Calculated properties

Within SOGGA11, Ti6SnPb (space group #38) (remark: doubtful: it includes the strain energy of another functional's geometry) is found to have a formation energy referenced to the Cmcm phases of Ti3Sn and Ti3Pb of 0.482 meV/atom.